First-principles data

r²SCAN+rVV10 gives Mo2STe3 (space group Imm2) (under biaxial strain of -0.5% in the (010) plane) a longest Te–neighbour distance in the first coordination sphere of 2.736 Å and a strain perpendicular to the (010) plane of 0.273 %.
PBE+D3(BJ) gives HfTe5 (space group Cmcm) (under biaxial strain of +1% in the (010) plane) a longest Te–neighbour distance in the first coordination sphere of 3.530 Å and a strain perpendicular to the (010) plane of -0.338 %.
rev-vdW-DF2 predicts that Ge2TeSe (space group Pmc21) has a longest Te–neighbour distance in the first coordination sphere of 2.817 Å.
DFT-PBE predicts that Pb3Se2Te (space group C2/c) (under biaxial strain of -0.8% in the (100) plane) has a longest Te–neighbour distance in the first coordination sphere of 3.258 Å and a strain perpendicular to the (100) plane of 0.843 %.
DFT (r2SCAN) predicts that ZnCd2Hg3S3Te3 (space group Cm) (under biaxial strain of +0.5% in the (001) plane) has a longest Te–neighbour distance in the first coordination sphere of 2.831 Å and a strain perpendicular to the (001) plane of -0.398 %.
DFT-PBE predicts that Pb6S3SeTe2 (space group C2/m) (+0.8% uniaxial strain along [100]) has a longest Te–neighbour distance in the first coordination sphere of 3.257 Å and a mean ε_trans of -0.259 %.
PBE+D3(BJ) gives HfSeTe (space group P2/m) ([100] axis strained uniaxially by -1.2%) a longest Te–neighbour distance in the first coordination sphere of 2.865 Å and a mean ε_trans of 0.097 %.
DFT-PBEsol gives Mg2Cd2SeTe3 (space group Fmm2) (under biaxial strain of +1.6% in the (001) plane) a longest Te–neighbour distance in the first coordination sphere of 2.827 Å and a strain perpendicular to the (001) plane of -2.330 %.